wurtzite Zn0.67Mg0.33O with S on 2.08% of the anion sites, stress-free, one quasi-random Zn32Mg16O47S cell, lowest unconstrained path found for polarization reversal in 48 formula units by DFT (LDA) (remark: not checked against measurements; its saddle is one of uniform reversal) → energy barrier to polarisation reversal, ΔEb 67.0 meV per formula unit
6-layer WS2 multilayer stacked AbA BcB CaC AbA CaC BcB from the bottom up, sites lettered from the bottom, anions in capitals by HSE06 on r2SCAN+rVV10 geometries (remark: not checked against measurements) → fraction of the CBM state localized on layer 5 from the bottom 0.00 %, fraction of the CBM state localized on layer 6 from the bottom 0.00 %
amorphous In-Ga-O with In:Ga = 1:5, Ga atom (bonded to 5 O at 1.83 to 2.31 Å), defect-free, quenched sample 7 by DFT (r2SCAN) (remark: such values missed their lab check; a learned potential made the glass; the sign means little, as η is near 1) → ⁷¹Ga C_Q -10.8 MHz, asymmetry parameter η of the electric field gradient tensor 0.90
HOCl-mediated oxidation of the silicon model compound SiH(SiH3)2–H at the Si–H bond in aqueous solution, 3 further explicit waters, etchant at 1 mol/L, one-step oxidation by DLPNO-CCSD(T)/CBS//B3LYP-D4 plus ωB97M-V/SMD solvation (remark: this method missed its lab check; the change with temperature is unreliable; only the oxidant's O transfer was searched, and its Cl transfer may be much faster) → log10 of the Eyring rate constant per bond (s⁻¹) at 80 °C and 1 M etchant -8.6
Cu(CH3) on the Al/Cu-terminated (101) facet of the θ phase of CuAl2 by rev-vdW-DF2 (remark: this method missed its lab check) → formation energy, ΔE_form, using solid Cu, CH4 gas and H2 gas as references 0.53 eV
N-decorated O vacancy near the interface of amorphous HfO2 on amorphous SiO2, 0.3 Å into the amorphous HfO2 from interface 1 by DFT (r2SCAN) (remark: one site in one model; a metastable level in HSE06; the glass itself may hold the carrier; the same calculation in HSE06 missed its lab check) → (+1/0) charge transition level above the VBM of amorphous HfO2 0.70 eV, (0/-1) charge transition level above the VBM of amorphous HfO2 0.83 eV
P21/c Hf0.5Zr0.5O2 with 9.38% of the cations replaced by La and 9.38% by V, stress-free, one quasi-random Hf13Zr13La3V3O64 cell by DFT (LDA) (remark: not checked against measurements) → shortest axis of the pseudocubic unit cell 5.088 Å, intermediate-length cell edge in the pseudocubic setting 5.161 Å, longest pseudocubic lattice parameter 5.296 Å
polar orthorhombic HfO2 (space group Pca2_1) with 3.12% of the cations replaced by Ba and 3.12% by W, stress-free, one quasi-random Hf30BaWO64 cell, single domain, axis 1 the long one and 3 along the polarization as counted from fluorite by DFT (PBEsol) (remark: not checked against measurements) → stiffness tensor element c11 329 GPa, stiffness tensor element c22 372 GPa, stiffness tensor element c33 352 GPa, stiffness tensor element c23 130 GPa, stiffness tensor element c13 100 GPa, stiffness tensor element c12 134 GPa
deposition of MoSi2(s) from MoO2Cl2(g) and 10 SiHCl3(g), releasing 8 SiCl4(g), 3 H2(g) and 2 H2O(g) by RPBE//rev-vdW-DF2 (remark: this method missed its lab check, putting depositions too far uphill) → ZPE-uncorrected reaction energy (electronic energies only) -1.25 eV, reaction free energy at 200 °C with each gas at 1 bar -1.30 eV, reaction free energy at 300 °C with each gas at 1 bar -1.34 eV, reaction free energy at 400 °C with each gas at 1 bar -1.39 eV
amorphous Ga-Zn oxide (Ga:Zn = 2:1), O atom (bonded to 3 Ga; 2.88 Å from the defect) at interstitial H (charge -1; as H on metal; nearest metals Ga at 1.6 Å, Zn at 2.1 Å, Zn at 2.8 Å, Ga at 2.9 Å and Zn at 3.5 Å) by DFT (r2SCAN) (remark: not checked against measurements; a learned potential made the glass; usually not the lowest form at this charge; includes a lasting rearrangement of the glass; without the cell's charged background, about 0.2 eV higher per unit of positive charge; with the core hole its sign may differ) → O 1s XPS binding energy shift (initial-state approximation) referenced to the mean of all O sites in the defect-free film 0.45 eV, O 1s binding energy shift in the initial-state approximation, relative to the same atom without the defect -0.36 eV
monoclinic HfO2 [#14], Ca–H complex (Ca_Hf–H_i), net spin 1 μB at charge -2 and 0 μB at charge -3, in a metastable form at charge -2 by hybrid DFT (HSE06) (remark: one charge is never the lowest (negative U); the pair isn't bound at some charges; such energies were too low in their lab check) → classical (Franck-Condon) emission energy for radiative electron capture at charge -2 0.46 eV, vertical electron photoionization energy of the defect in charge state -3 4.39 eV
Ru_Ti defect at a depth of 4.5 Å in Si-terminated C49-TiSi2(021), axes a < c < b by rev-vdW-DF2 (remark: this method missed its lab check on pure metals; the real surface would probably be partly covered by its own adatoms) → Ru_Ti defect formation energy with chemical potentials from solid Ru and solid Ti 1.79 eV
loss of one H atom from adsorbed CCHCH2CHCCHCH2CO to the Pt(111) surface, leaving CCHCH2CHCCHCHCO* and H* by harmonic transition-state theory on RPBE//rev-vdW-DF2 → log10 k_fwd (s⁻¹) at 200 °C 4.0, log10 k_fwd (s⁻¹) at 300 °C 5.6, log10 k_fwd (s⁻¹) at 400 °C 6.7, lg(k_rev/s⁻¹) at 300 °C, site-normalised, unit coverages 4.0
Si(110) slab with H atoms on the remaining surface sites, band of the Si-H stretch of SiH bonded to three Si (2 modes per cell) beside the reacting site before the step PH3(g) → PH2* + H* (at two bonded surface atoms (bare Ge and bare Ge)), 1.3 nm² cell by DFT (PBEsol) → d_avg of the bonds involved in the stretching mode 1.510 Å
Ti-substituted ZrO2 (monoclinic, P21/c) with a Ti cation fraction of 12.5%, clamped to the polar phase's (001) plane at +2% biaxial strain, in its own lowest orientation, one quasi-random Zr28Ti4O64 cell by DFT (PBEsol) (remark: not checked against measurements) → energy relative to the polar orthorhombic Pca2_1 film -76.8 meV per formula unit
α-quartz SiO2, Al–Mg complex (Al_Si–Mg_Si), in its lowest form at each charge by DD-r2SCAN (remark: depends on the cell's size; not checked against measurements) → relaxation volume for q = -1, EF at the VBM 29.2 Å3, relaxation volume for q = -1, EF at the CBM 8.6 Å3, biaxial strain coefficient of the formation energy ((001) plane, tensile strain positive) in charge state -1, Fermi energy at the valence-band maximum -187 meV/%, rate of change of the formation energy with uniaxial-stress tensile strain along [100], q = -1, Fermi energy at the valence band edge, lowest value over orientations -118 meV/%, upper limit over orientations of the formation energy vs. tensile strain slope, uniaxial stress along [100], charge -1, Fermi energy at the valence band edge -14 meV/%
CaNiIn4 [#63] by TASK (remark: not checked against measurements) → combined area of the spin-up and spin-down Fermi surfaces 18.8 Å⁻², Fermi velocity averaged over the Fermi surface 9.22 ×10⁵ m/s, N(EF) 0.307 states/(eV atom)
clean GaN(10-10), ordered monolayer of the alcohol C8H18O (R-OH → RO* + H*, R = octyl, H* on a surface anion), 4.06 molecules per nm², 2 per cell by BEEF-vdW on rev-vdW-DF2 geometries (remark: not checked against measurements) → SAM formation energy per molecule vs the unfunctionalized surface and gas-phase precursor (negative if exothermic) -2.72 eV
theta-Al2O3, substitutional Mg on the Al site, on the Al site with 6 O neighbours at a mean 1.93 Å, net spin 2 μB at charge +1 and 1 μB at charge 0 by hybrid DFT (HSE06) (remark: the carrier changes its orbital on the way; from an extrapolated curve; such barriers missed their lab check, and real ones can be far lower) → classical hole capture barrier at charge 0 from the configuration coordinate diagram 0.18 eV, Marcus barrier for hole capture in charge state 0 0.18 eV
ligand-exchange pathway from SiH2I2 + AlI3 to SiHI3 + AlHI2 in the gas phase by transition-state theory with Eckart tunneling on ωB97M-V//ωB97X-D3(BJ) (remark: not checked against measurements) → log10 of the fraction of collisions leading to reaction at 100 °C (high-pressure limit) -16.7, log10 of the fraction of collisions leading to reaction at 200 °C (high-pressure limit) -14.6, log10 of the fraction of collisions leading to reaction at 300 °C (high-pressure limit) -13.3, log10 of the fraction of collisions leading to reaction at 400 °C (high-pressure limit) -12.3
hydroxylated anatase TiO2(001) with 4.7 terminal OH/nm², etch step *Ti + *OH + HI(g) → *Ti-I + H2O(g) (HI turning OH into H2O), 1.28 nm² cell by r2SCAN+rVV10 (remark: not checked against measurements; a barrierless path may exist; a higher saddle may lie on the way; the saddle covers only a later part of the step; the saddle may be that of another motion) → activation barrier relative to the initial state 0.22 eV, ETS relative to the separated reactants -0.33 eV
near-interface Mo vacancy in the amorphous SiO2/monolayer MoS2 stack, 3.1 Å into the monolayer MoS2 from interface 2, at a site bonded to 6 S by HSE06+D3(BJ) (remark: one site in one model) → net magnetic moment (spin only) in charge state +1 3 μB, d(S–S), shortest across the vacancy in the +1 charge state 2.07 Å, max. Hirshfeld spin per atom (Mo, q = +1) 0.56 μB
4H-SiC, substitutional F on the C site complexed with substitutional vanadium on the Si site, 4H polytype, charge -1, spin 3/2, on the hexagonal site of Si and the quasi-cubic site of C, about Cs symmetry, nucleus: V with 1 F at 1.97 Å and 3 C at 2.04 to 2.13 Å, part of the defect and with the most spin by hybrid DFT (HSE06) → local spin population from Voronoi analysis 2.244 electrons, spin-up minus spin-down s occupation in the atom's PAW sphere 0.020 electrons, p-orbital spin population in the atom's PAW sphere 0.043 electrons, atomic d spin population ρd (PAW sphere) 2.035 electrons
cubic In2O3, substitutional Y on the In site, C2-symmetric In site, charge +2 by PBEsol (partly with r2SCAN force constants) + T-matrix (remark: not checked against measurements; the defect's scattering is probably a little low; a charged defect's resonance can depend on the cell's size) → lowest phonon scattering resonance frequency (sharp or broad) from phase-shift analysis 4.6 THz
AlN(10-10) with coadsorbed OH and H, one on each first-layer Al and N atom, respectively, Cl atom (bonded to Al; accepting an H bond from O; one of 3 alike) of intact adsorbed AlCl3, coverage 1.08 per nm² by r2SCAN+rVV10 (remark: the surface is metastable, as it has a lower form; a bond of the surface opens) → bond distance R(Cl–Al) 2.15 Å, d(H···A) of the H-bond accepted from O 2.29 Å, height above the topmost non-hydrogen atom of the adsorbate-free surface 2.3 Å
P21/c ZrO2 with 6.25% of the cations replaced by Ge and 6.25% by Ti, stress-free, one quasi-random Zr28Ge2Ti2O64 cell by DFT (PBEsol) (remark: not checked against measurements; the polar phase is strongly distorted) → E − E_Pca2_1 -41.8 meV per formula unit
F-terminated wurtzite ZnO(10-10) with 11.9 F/nm², ligand transfer F* + B(NMe2)3 → NMe2* + BF(NMe2)2, which hands NMe2 to a top Zn atom (originally bonded to 4 F and 1 O), 1.34 nm² cell by r2SCAN+rVV10 (remark: a structure isn't fully relaxed; its electronic state is in doubt; other bonds change too; the surface is metastable, as it has a lower form) → difference in zero-point energy between the transition state and the adsorbed state (TS minus adsorbed) 0.00 eV, zero-point correction to the apparent activation barrier, measured from the separated reactants -0.03 eV
amorphous In-Ga-Zn-O (In:Ga:Zn = 1:3:6), O atom (of those within 4 Å) whose 1s level changes most at an O vacancy holding one H (charge +1) by DFT (r2SCAN) (remark: such values missed their lab check; a learned potential made the glass; some sites include a lasting rearrangement of the glass) → mean magnitude of the ¹⁷O quadrupolar coupling constant C_Q over the 8 sites coordinated by 1 Ga and 3 Zn 3.20 MHz, size of the quadrupole coupling C_Q of ¹⁷O, mean over the 3 sites where it's bonded to 1 In, 1 Ga and 2 Zn 2.50 MHz
rutile GeO2 [#136], Ga–Si complex (Ga_Ge–Si_Ge), charge -1, C2v symmetry by HSE06 at r2SCAN's lattice → interatomic distance d_Si–O from the defect Si, averaged over 4 adjacent O atoms 1.779 Å
B on Ti's site in amorphous Ti42Si8N50, mean over sites by DFT (r2SCAN) (remark: not checked against measurements; a learned potential made the glass; some hops don't start from their lowest state; sites were chosen for an easy hop of the host's atom) → vacancy exchange barrier with a neighboring Ti vacancy 0.51 eV
C on O's site with added H near the interface of amorphous SiO2 on amorphous InGaZnO4 (model 2), 1.9 Å into the amorphous InGaZnO4 from interface 1 by HISS (remark: one site in one model; one charge is only metastable; the passivant doesn't stay bonded at the defect; includes a wider rearrangement of the stack; an unsure charge correction; its depth differs with its charge; the same calculation in HSE06 missed its lab check) → (+5/+4) charge transition level above the VBM of amorphous InGaZnO4 5.41 eV
InP, Fe–vacancy complex (Fe_In–V_In), in the lowest form on its migration path by DFT (r2SCAN) (remark: a rival form or path lies close; this method missed its lab check) → relaxation volume for q = -3, EF at the VBM -30.4 Å3, relaxation volume for q = -3, EF at the CBM -71.4 Å3